DFT results

Compound; Case; Method; Calculated electronic gap of the thin slab model with its surface states prior to the reaction step [eV]; Calculated thin-slab E_g at the TS including surface states [eV]; Calculated post-reaction bandgap of the thin slab with surface states included and any volatile product desorbed [eV]
α-cristobalite SiO2(101) with 4.9 single silanols per nm²; "reaction O-SiHMe2* + H2O → O-SiMe2(OH)* + H2 (co-reactant's ligand exchange; following O-H* + SiH2Me2 → O-SiHMe2* + H2; the grafted Si is bonded to one O of the surface), 1.63 nm² cell"; r²SCAN+rVV10; 6.19; 4.86; 6.14